DFT results

r²SCAN+rVV10 run on CuKSe2(011) surface (Pmmm) finished: specific surface energy = 0.31 J m-2
AFQMC on cohesion (with the RPA's size correction) run on SrTe2 (I4/mcm) finished: atomisation energy per atom calculated with AFQMC = 3.466 eV/atom, ratio of the correlation contribution to the total cohesive energy = 41 %
r²SCAN+rVV10 run on ordered Hf0.75Zr0.25O2 (I-42m) finished: bulk modulus K = 206 GPa
DFT-r2SCAN run on MnHf2 (Fd-3m) finished: formation enthalpy = -0.06 eV/atom
DFT-r2SCAN run on hexagonal Sc3In (P63/mmc), (10-11) surface finished: specific surface energy = 1.41 J m-2
DFT-r2SCAN run on FeGa6Ge2 (P-62m) finished: magnetic moment per atom = 0.00 μ_B/atom
DFT-r2SCAN run on NdCo12B6 (R-3m), (10-11) surface finished: specific surface energy = 2.52 J m-2
DFT-r2SCAN run on chalcopyrite CuAlS2 (I-42d), (110) surface finished: ionization potential (IP) = 5.65 eV